Computed values

a short-circuited Mo(110)/Hf0.5Zr0.5O2(001)/Mo(110) capacitor with a polar Pca2_1 film (8 cation planes thick, ordered alloy, bcc Mo strained to fit the film, single domain, polarization counted from cubic fluorite, with Si in place of all the outermost cations at its top interface, polarized toward the top interface) was studied in TASK on r2SCAN+rVV10 geometries (remark: not checked against measurements; an interface reacted), where its top-contact Schottky barrier for electrons minus that of the stoichiometric contact equals -0.63 eV.
Within LDA on r2SCAN+rVV10 geometries, a short-circuited W(110)/Hf0.5Zr0.5O2(001)/W(110) capacitor with a polar Pca2_1 film (8 cation planes thick, ordered alloy, bcc W strained to fit the film, abrupt single-domain model, polarization counted from cubic fluorite, with 1/2 O removed and 1/2 F added for each outermost cation at its top interface, polarized toward the top interface) (remark: not checked against measurements) is found to have a top-contact Schottky barrier for electrons minus that of the stoichiometric contact of -0.15 eV.
a shorted capacitor of wurtzite Al0.67Sc0.33N (0001) between Al(111) electrodes (8 cation planes thick, ordered alloy with zigzag chains of the rarer cation, fcc Al strained to fit the film, abrupt single-domain model, with 1/3 H added for each outermost cation at its top interface, polarized toward the top interface) was studied in PBEsol on r2SCAN+rVV10 geometries (remark: not checked against measurements; an electrode reconstructed; an electrode reconstructed in the reference capacitor), where its top-contact Schottky barrier for electrons minus that of the stoichiometric contact equals -0.22 eV.
Within r2SCAN+rVV10, a short-circuited Ru(0001)/Hf0.5Zr0.5O2(111)/Ru(0001) capacitor with a polar Pca2_1 film (6 cation planes thick, ordered alloy, hcp Ru strained to fit the film, abrupt single-domain model, polarization counted from cubic fluorite, with La in place of all the outermost cations and 1/2 O removed for each outermost cation at its top interface, polarized toward the top interface) (remark: not checked against measurements) is found to have a top-contact Schottky barrier for electrons minus that of the stoichiometric contact of 0.17 eV.
a tetragonal P4mm PbTiO3(001) ferroelectric capacitor with Pt(001) electrodes under short-circuit boundary conditions (17 cation planes thick, ending in PbO, fcc Pt strained to fit the film, abrupt single-domain model, with Sr in place of all the outermost cations at its top interface, polarized away from the top interface) was studied in LDA on r2SCAN+rVV10 geometries (remark: not checked against measurements), where its top-contact Schottky barrier for electrons minus that of the stoichiometric contact equals 0.22 eV.
a shorted capacitor of polar (Pca21) Hf0.5Zr0.5O2 (001) between Ti-ended TiN(111) electrodes (8 cation planes thick, ordered alloy, rock-salt TiN strained to fit the film, abrupt single-domain model, polarization counted from cubic fluorite, with 1/2 F added for each outermost cation at its top interface, polarized toward the top interface) was studied in PBEsol on r2SCAN+rVV10 geometries (remark: not checked against measurements; sensitive to spin; the reference film became distorted at an interface), where its top-contact Schottky barrier for electrons minus that of the stoichiometric contact equals 0.20 eV.